At the GGA-PBEsol level, MgCdSSe (P3m1) (at 1 GPa) (remark: doubtful) shows a mean clamped-ion dielectric constant of 5.483 and a direction-averaged n(0) of 2.342.
At the SOGGA level, K5PS (P4/mmm) (remark: doubtful) shows a mean clamped-ion dielectric constant of 5.270 and a direction-averaged n(0) of 2.296.
According to GGA-PBEsol, Lu₂Y₂GaN₅ (R-3m) (remark: doubtful) has a mean clamped-ion dielectric constant of 11.34 and a direction-averaged n(0) of 3.367.
At the r²SCAN level, Li2YScS4 (P2/m) shows a mean clamped-ion dielectric constant of 5.723 and a direction-averaged n(0) of 2.392.
At the GGA-PBEsol level, Cs₂SnBrCl₃I₂ (Fmm2) (remark: doubtful) shows a mean clamped-ion dielectric constant of 3.750 and a direction-averaged n(0) of 1.937.
According to r²SCAN, Cs₂SiS₃ (C2/m) has a mean clamped-ion dielectric constant of 3.271 and a direction-averaged n(0) of 1.808.
At the EV93 level, Ba₂SrCl₆ (P-62m) (+3% shear strain between [1-100] and [0001]) shows a mean clamped-ion dielectric constant of 3.062 and a direction-averaged n(0) of 1.750.
According to GGA-PBEsol, RbIBr₂ (P6₃/mmc) has a mean clamped-ion dielectric constant of 2.839, a direction-averaged n(0) of 1.685 and a birefringence (ne − no) of 0.596.
At the DFT-LDA level, BaO₂ (Immm) shows a mean clamped-ion dielectric constant of 3.619 and a direction-averaged n(0) of 1.902. As measured, BaO2 (I4/mmm) has a refractive index of 1.775 (at 589 nm, middle principal value).
According to r²SCAN, Ba₃La₂Y₂O₉ (R3) has a mean clamped-ion dielectric constant of 3.928, a direction-averaged n(0) of 1.982 and a birefringence (ne − no) of 0.026.
According to r²SCAN+D3(BJ)-ATM, CdAl₂Se₃Te (P1) has a mean clamped-ion dielectric constant of 5.917 and a direction-averaged n(0) of 2.432.
According to r²SCAN+D3(BJ), InSbO₄ (P2₁/c) has a mean clamped-ion dielectric constant of 4.130 and a direction-averaged n(0) of 2.032.
At the r²SCAN level, Ba2OsO6 (P-3m1) (remark: doubtful: two programs disagree under PBEsol) shows a mean clamped-ion dielectric constant of 5.415 and a direction-averaged n(0) of 2.327.
According to AK13, Na2LiAc3Sb3H3 (R32) (remark: doubtful) has a mean clamped-ion dielectric constant of 9.151 and a direction-averaged n(0) of 3.025.
According to GGA-PBEsol, Cu₂AgAl₃S₆ (C2) (remark: doubtful) has a mean clamped-ion dielectric constant of 6.690 and a direction-averaged n(0) of 2.587.
According to GGA-PBEsol, Sr₂CaSnTe₃Se (Pm) has a mean clamped-ion dielectric constant of 8.417 and a direction-averaged n(0) of 2.901.